Computed values

Crystal  Case  Method  Remark  Change in s-orbital occupation in the atomic sphere relative to the same atom in the defect-free structure
amorphous In-Ga-Zn oxide (In:Ga:Zn = 10:1:1)  In atom (with a share of the trapped electrons; neighbours O at 2.09, 2.16, 2.33 and 2.50 Å; nearest metal In at 2.88 Å; 5.89 Å from the defect) at interstitial H (charge -1; as a hydroxyl; nearest metals In at 2.4 Å, In at 2.7 Å, In at 2.8 Å, Ga at 2.9 Å and In at 3.4 Å)  r2SCAN  a learned potential made the glass; the structure isn't a minimum in HSE06; it may ionize in a larger cell; metals trap two of the electrons, and in HSE06 such forms are almost never as stable as charge +1; includes a lasting rearrangement of the glass  0.17
amorphous mixed oxide of indium, gallium and zinc in the atomic proportions 1:3:6  Zn atom (with a share of the trapped electrons; neighbours O at 1.99, 2.04 and 2.09 Å; nearest metal Ga at 2.36 Å; 4.92 Å from the defect) at interstitial H (charge -1; as a hydroxyl; nearest metals Zn at 2.4 Å, Ga at 2.4 Å, Ga at 2.6 Å, Ga at 2.8 Å and Zn at 3.1 Å)  r2SCAN  a learned potential made the glass; metals trap two of the electrons, and in HSE06 such forms are almost never as stable as charge +1  0.09
amorphous In-Ga oxide (In:Ga = 2:1)  In atom (with a share of the trapped electrons; neighbours O at 2.10, 2.13, 2.17 and 2.24 Å; nearest metal In at 2.99 Å; 2.02 Å from the defect) at an O vacancy (charge 0; the missing O was bonded to 3 In; nearest metals In at 1.7 Å, In at 2.0 Å, In at 2.2 Å, In at 3.2 Å and In at 3.3 Å)  r2SCAN  a learned potential made the glass  0.05
amorphous Ga2O3  Ga atom (with a share of the trapped electrons; neighbours O at 1.93, 1.99, 2.00 and 2.01 Å; nearest metal Ga at 2.54 Å; 2.54 Å from the defect) at interstitial H (charge -1; as a hydroxyl; nearest metals Ga at 2.4 Å, Ga at 2.5 Å, Ga at 2.7 Å, Ga at 2.7 Å and Ga at 2.8 Å)  r2SCAN  a learned potential made the glass; metals trap two of the electrons  0.05
amorphous indium zinc oxide with an atomic In:Zn ratio of 1:3  In atom (with a share of the trapped electrons; neighbours O at 2.11, 2.21, 2.30 and 2.38 Å; nearest metal Zn at 2.86 Å; 1.42 Å from the defect) at an O vacancy with one H 4.1 Å away (charge -1; as H on metal; the missing O was bonded to 1 In and 3 Zn; the metals nearest to the vacant site are In at 1.4 Å, Zn at 1.8 Å, Zn at 2.1 Å, Zn at 2.7 Å and Zn at 3.3 Å)  r2SCAN  a learned potential made the glass; it may ionize in a larger cell; metals trap two of the electrons, and in HSE06 such forms are almost never as stable as charge +1  0.11
amorphous indium gallium oxide with an atomic In:Ga ratio of 1:2  Ga atom (with a share of the trapped electrons; neighbours O at 1.83, 1.84 and 1.92 Å; nearest metal In at 2.54 Å; 3.7 Å from the defect) at interstitial H (charge -1; as a hydroxyl; nearest metals Ga at 2.4 Å, Ga at 2.4 Å, Ga at 2.5 Å, In at 2.6 Å and Ga at 3.1 Å)  r2SCAN  a learned potential made the glass; metals trap two of the electrons, and in HSE06 such forms are almost never as stable as charge +1; includes a lasting rearrangement of the glass  0.06
amorphous In-Ga oxide (In:Ga = 1:5)  Ga atom (with a share of the trapped electrons; neighbours O at 1.88, 1.89 and 1.96 Å; nearest metal Ga at 2.41 Å; 2.7 Å from the defect) at interstitial H (charge -1; as a hydroxyl; nearest metals Ga at 2.3 Å, Ga at 2.5 Å, Ga at 2.6 Å, Ga at 2.7 Å and Ga at 2.7 Å)  r2SCAN  a learned potential made the glass; metals trap two of the electrons, and in HSE06 such forms are almost never as stable as charge +1; includes a lasting rearrangement of the glass  0.12
amorphous gallium zinc oxide with an atomic Ga:Zn ratio of 1:2  Zn atom (with a share of the trapped electrons; neighbours O at 1.99, 2.03 and 2.10 Å; nearest metal Zn at 2.64 Å; 2.45 Å from the defect) at interstitial H (charge -1; as a hydroxyl; nearest metals Zn at 2.4 Å, Zn at 2.6 Å, Zn at 2.6 Å, Zn at 2.6 Å and Zn at 2.7 Å)  r2SCAN  a learned potential made the glass; metals trap two of the electrons, and in HSE06 such forms are almost never as stable as charge +1; includes a lasting rearrangement of the glass  0.07